Simulation summary

| Compound | Symmetry | Theory | Result |
|---|---|---|---|
| RaSi₇P₁₀ | P1 | DFT-r2SCAN | DOS effective mass md* of the conduction band 0.53 mₑ; conduction-band effective DOS at room temperature 9.8e+18 per cm³; ΔE to next CB 0.29 eV; hole effective mass 1.4 mₑ; valence band DOS mass 2.6 mₑ; VB effective density of states at room temperature 1.1e+20 per cm³ |
| BeP₂ | C2/c | DFT-r2SCAN | DOS effective mass md* of the conduction band 1.3 mₑ; conduction-band effective DOS at room temperature 3.9e+19 per cm³; ΔE to next CB 0.06 eV; hole effective mass 0.38 mₑ; valence band DOS mass 0.93 mₑ; VB effective density of states at room temperature 2.2e+19 per cm³ |
| NdCs₃Sb₂O₆ | P3̄m1 | DFT-r2SCAN | DOS effective mass md* of the conduction band 5.0 mₑ; conduction-band effective DOS at room temperature 2.8e+20 per cm³; ΔE to next CB 0.00 eV; hole effective mass 1.3 mₑ; valence band DOS mass 1.3 mₑ; VB effective density of states at room temperature 3.6e+19 per cm³ |
| Tb7FeI12 | R-3 | r²SCAN+rVV10 | DOS effective mass md* of the conduction band 2.7 mₑ; conduction-band effective DOS at room temperature 1.1e+20 per cm³; separation between the lowest conduction band and the next one of the same spin 0.00 eV; energy offset to the CBM of the other spin channel 0.05 eV; hole effective mass 1.8 mₑ; valence band DOS mass 2.1 mₑ |
| NaAsTeO5 | P-1 | DFT-r2SCAN | DOS effective mass md* of the conduction band 1.3 mₑ; conduction-band effective DOS at room temperature 3.7e+19 per cm³; ΔE to next CB 0.43 eV; hole effective mass 2.0 mₑ; valence band DOS mass 4.6 mₑ; VB effective density of states at room temperature 2.5e+20 per cm³ |
| Co₂TlK₃F₉ | P3̄m1 | r²SCAN+U | DOS effective mass md* of the conduction band 0.90 mₑ; conduction-band effective DOS at room temperature 2.1e+19 per cm³; separation between the lowest conduction band and the next one of the same spin 3.14 eV; hole effective mass 11 mₑ; valence band DOS mass 11 mₑ; VB effective density of states at room temperature 9.6e+20 per cm³ |
| SrZn3Ti4O12 | Im-3 | DFT-r2SCAN | DOS effective mass md* of the conduction band 1.2 mₑ; conduction-band effective DOS at room temperature 3.1e+19 per cm³; ΔE to next CB 0.00 eV; hole effective mass 1.3 mₑ; valence band DOS mass 2.5 mₑ; VB effective density of states at room temperature 9.8e+19 per cm³ |
| PrP3O9 | C2221 | DFT-r2SCAN | DOS effective mass md* of the conduction band 0.64 mₑ; conduction-band effective DOS at room temperature 1.3e+19 per cm³; ΔE to next CB 0.32 eV; hole effective mass 3.6 mₑ; valence band DOS mass 8.8 mₑ; VB effective density of states at room temperature 6.6e+20 per cm³ |
| C₂₆H₂₈CdN₄O₈ | P1̄ | r²SCAN+rVV10 | DOS effective mass md* of the conduction band 12 mₑ; conduction-band effective DOS at room temperature 1.1e+21 per cm³; ΔE to next CB 1.00 eV; hole effective mass 10 mₑ; valence band DOS mass 7.1 mₑ; VB effective density of states at room temperature 4.7e+20 per cm³ |
| C₁₀H₁₂Cu₂N₁₀O₂ | P2₁/c | r²SCAN+rVV10 | DOS effective mass md* of the conduction band 17 mₑ; conduction-band effective DOS at room temperature 1.8e+21 per cm³; separation between the lowest conduction band and the next one of the same spin 0.00 eV; hole effective mass 22 mₑ; valence band DOS mass 12 mₑ; VB effective density of states at room temperature 1e+21 per cm³ |
| BaMg2Se3 | Immm | r²SCAN+rVV10 | DOS effective mass md* of the conduction band 0.44 mₑ; conduction-band effective DOS at room temperature 7.2e+18 per cm³; ΔE to next CB 1.00 eV; hole effective mass 0.49 mₑ; valence band DOS mass 0.56 mₑ; VB effective density of states at room temperature 1e+19 per cm³ |
| Cs3VO(CO3)(O2)2 | Cm | DFT-r2SCAN | DOS effective mass md* of the conduction band 6.5 mₑ; conduction-band effective DOS at room temperature 4.1e+20 per cm³; ΔE to next CB 0.24 eV; hole effective mass 28 mₑ; valence band DOS mass 20 mₑ; VB effective density of states at room temperature 2.3e+21 per cm³ |
| C9H18N4O2 | P-1 | r²SCAN+rVV10 | DOS effective mass md* of the conduction band 4.6 mₑ; conduction-band effective DOS at room temperature 2.5e+20 per cm³; ΔE to next CB 0.03 eV; hole effective mass 17 mₑ; valence band DOS mass 10 mₑ; VB effective density of states at room temperature 8.1e+20 per cm³ |
| BaTeS₃ | Pna2₁ | r²SCAN+rVV10 | DOS effective mass md* of the conduction band 0.61 mₑ; conduction-band effective DOS at room temperature 1.2e+19 per cm³; ΔE to next CB 0.06 eV; hole effective mass 0.49 mₑ; valence band DOS mass 0.52 mₑ; VB effective density of states at room temperature 9.5e+18 per cm³ |
| Al₂Se₃ | Imm2 | r²SCAN+rVV10 | DOS effective mass md* of the conduction band 0.42 mₑ; conduction-band effective DOS at room temperature 6.9e+18 per cm³; ΔE to next CB 0.86 eV; hole effective mass 0.90 mₑ; valence band DOS mass 1.5 mₑ; VB effective density of states at room temperature 4.6e+19 per cm³ |
| C₇H₁₁NO₄ | P2₁ | r²SCAN+rVV10 | DOS effective mass md* of the conduction band 7.8 mₑ; conduction-band effective DOS at room temperature 5.5e+20 per cm³; ΔE to next CB 0.00 eV; hole effective mass 3.9 mₑ; valence band DOS mass 6.2 mₑ; VB effective density of states at room temperature 3.9e+20 per cm³ |
| C21H44LiN3Si2 | P1 | r²SCAN+rVV10 | DOS effective mass md* of the conduction band 1.2 mₑ; conduction-band effective DOS at room temperature 3.3e+19 per cm³; ΔE to next CB 0.74 eV; valence band DOS mass 14 mₑ; VB effective density of states at room temperature 1.4e+21 per cm³; energy offset between the first and second valence bands 0.74 eV |
| AmScO₃ | Pnma | DFT-r2SCAN | DOS effective mass md* of the conduction band 11 mₑ; conduction-band effective DOS at room temperature 9.1e+20 per cm³; separation between the lowest conduction band and the next one of the same spin 0.00 eV; energy offset to the CBM of the other spin channel 2.17 eV; hole effective mass 3.8 mₑ; valence band DOS mass 2.2 mₑ |
| MoCeLi₂F₈ | P1̄ | r²SCAN+U | DOS effective mass md* of the conduction band 38 mₑ; conduction-band effective DOS at room temperature 5.9e+21 per cm³; separation between the lowest conduction band and the next one of the same spin 0.10 eV; valence band DOS mass 31 mₑ; VB effective density of states at room temperature 4.4e+21 per cm³; splitting between the top valence band and the next same-spin band 1.38 eV |
| AcLiOI₂ | P4/nmm | r²SCAN+rVV10 | DOS effective mass md* of the conduction band 1.1 mₑ; conduction-band effective DOS at room temperature 2.7e+19 per cm³; ΔE to next CB 0.35 eV; hole effective mass 1.4 mₑ; valence band DOS mass 6.9 mₑ; VB effective density of states at room temperature 4.6e+20 per cm³ |
| CsCoBr3 | C2/m | r²SCAN+U+rVV10 | DOS effective mass md* of the conduction band 15 mₑ; conduction-band effective DOS at room temperature 1.5e+21 per cm³; separation between the lowest conduction band and the next one of the same spin 0.00 eV; hole effective mass 3.6 mₑ; valence band DOS mass 4.4 mₑ; VB effective density of states at room temperature 2.3e+20 per cm³ |
| Ta₂MgRa₃O₉ | P3̄m1 | DFT-r2SCAN | DOS effective mass md* of the conduction band 1.0 mₑ; conduction-band effective DOS at room temperature 2.5e+19 per cm³; ΔE to next CB 0.12 eV; hole effective mass 2.6 mₑ; valence band DOS mass 11 mₑ; VB effective density of states at room temperature 8.9e+20 per cm³ |
| Rb3PdF6 | P21/c | DFT-r2SCAN | DOS effective mass md* of the conduction band 4.9 mₑ; conduction-band effective DOS at room temperature 2.7e+20 per cm³; separation between the lowest conduction band and the next one of the same spin 0.00 eV; valence band DOS mass 23 mₑ; VB effective density of states at room temperature 2.7e+21 per cm³; splitting between the top valence band and the next same-spin band 0.00 eV |
| AgYSiS₄ | P2₁/m | DFT-r2SCAN | DOS effective mass md* of the conduction band 1.4 mₑ; conduction-band effective DOS at room temperature 4.3e+19 per cm³; ΔE to next CB 0.51 eV; hole effective mass 1.2 mₑ; valence band DOS mass 2.9 mₑ; VB effective density of states at room temperature 1.2e+20 per cm³ |